Calculated properties

| crystal | symmetry | case | functional | remark | result |
|---|---|---|---|---|---|
| Cs$_3$ScF$_6$ | Fm$\bar{3}$m | - | DFT (PBE) | - | magnetic moment 0.00 μB/atom |
| Y$_5$Pb$_3$ | P6$_3$/mcm | - | r2SCAN meta-GGA | - | largest atomic moment 0.06 μB; magnetisation 0.02 T; size of the spin polarisation at Fermi level 2 %; lead of parallel spins over the best other order 0.0 meV per magnetic atom |
| Y$_2$Ac$_3$Te$_3$ | P6$_3$/mcm | - | r2SCAN+rVV10 | - | volume 32.4 Å³/atom |
| MgFe$_2$O$_3$ | P$\bar{3}$m1 | - | HSE06 hybrid DFT | - | calculated least direct gap 3.09 eV; density 5.19 g/cm³ |
| CsGeBr$_3$ | P2$_1$2$_1$2$_1$ | - | r2SCAN+rVV10 | - | density 4.22 g/cm³; energy above competing phases 19 meV/atom; cohesive energy 3.08 eV/atom |
| Hf$_2$TaO$_6$Br | Cmcm | - | r2SCAN+rVV10 | - | calculated least direct gap 0.99 eV |
| monoclinic sodium uranium fluoride (Na₂UF₆) | P2₁/c | - | r2SCAN+U | - | formation energy -3.56 eV/atom |
| LiPbBiCl$_6$ | P$\bar{6}$ | - | r2SCAN meta-GGA | - | electronic permittivity by r2SCAN 5.30 |
| Li$_2$CoF$_4$ | Imma | - | r2SCAN+U | - | formation energy -2.81 eV/atom |
| Li3Y3P4 | R-3m | - | r2SCAN meta-GGA | - | volume 18.8 Å³/atom |
| Cs$_4$Fe$_4$O$_7$F$_2$ | P321 | transition: Néel | r2SCAN fit to orders, mean field | - | mean-field Néel temperature by the fit to orders 1868 K |
| InTa9O24 | C2/c | - | r2SCAN meta-GGA | - | formation energy -2.98 eV/atom |
| Rb3CoF6 | C2/m | no spin | r2SCAN+U | - | density 4.09 g/cm³ |
| NbMn$_6$Ge$_6$ | P6/mmm | - | r2SCAN meta-GGA | the magnetic order is undecided | largest atomic moment 2.42 μB; magnetisation 0.00 T; size of the spin polarisation at Fermi level 0.0 %; lead of parallel spins over the best other order -2 meV per magnetic atom |
| rutile-type IrO$_2$ | - | - | r2SCAN meta-GGA | - | bulk modulus 299 GPa |
| SrIBr | Pnma | - | HSE06+D3 | - | volume 31.7 Å³/atom |
| Mn$_{10}$Al$_{11}$Si$_9$ | P4 | double counting: fixed, kelvin: 600 | PBEsol+DMFT at 600 K with a fixed double counting, paramagnetic | - | paramagnet's gap by DMFT 0.0 eV; mass enhancement by DMFT 1.3; electronic heat capacity coefficient γ by DMFT, per formula unit 51.9 mJ/(mol K²); paramagnet's largest lasting local moment along one axis by DMFT 0.3 μB; largest instantaneous local moment along one axis by DMFT 1.79 μB |
| V2Ni3 | Immm | - | r2SCAN meta-GGA | - | shear modulus 94 GPa; Young's modulus 247 GPa |
| NiFeScO$_4$ | Imma | - | DFT (PBE) | - | density 4.79 g/cm³; energy above competing phases 54 meV/atom; cohesive energy 5.66 eV/atom |
| NaIrO$_3$ | Imma | - | r2SCAN meta-GGA | - | formation energy -1.11 eV/atom |
| Cs$_4$Al$_3$Cl$_{13}$ | R3 | - | r2SCAN+rVV10 | - | formation energy -2.09 eV/atom |
| CaAu2O4 | I41/a | - | r2SCAN+rVV10 | - | formation energy -1.28 eV/atom |
| MgFe$_4$MoO$_8$ | C2/m | element: Mo | PBEsol+U+V (U and V by linear response) | - | largest moment of an atom by PBEsol+U+V 3.68 μB |
| VClF2 | Cc | - | r2SCAN+U | - | density 3.35 g/cm³; energy above competing phases 94 meV/atom |
| antifluorite Li$_2$Po | - | - | DD-r2SCANH with spin-orbit coupling | - | excess of the least direct gap over the band gap by DD-r2SCANH 0.03 eV |
| MnZnAs | P4/nmm | - | r2SCAN meta-GGA | - | largest atomic moment 3.63 μB; magnetisation 0.00 T; size of the spin polarisation at Fermi level 0.0 %; lead of parallel spins over the best other order -31 meV per magnetic atom |
| Pt$_4$Se$_3$Cl$_2$ | P$\bar{3}$m1 | - | r2SCAN+rVV10 | - | volume 20.0 Å³/atom |
| Cu$_{10}$Te$_4$S$_{13}$ | I$\bar{4}$2m | - | r2SCAN meta-GGA | - | formation energy -0.19 eV/atom |
| ScSeCl | Pmmn | - | r2SCAN+rVV10 | - | volume 24.7 Å³/atom |
| Ag3VF6 | C2/m | - | r2SCAN+U | - | volume 14.8 Å³/atom |
| MoCoB | Pnma | - | DFT (PBE) | - | magnetic moment 0.00 μB/atom |
| LiCuHgCl$_4$ | I$\bar{4}$ | - | HSE06 hybrid DFT | - | calculated band gap 2.23 eV |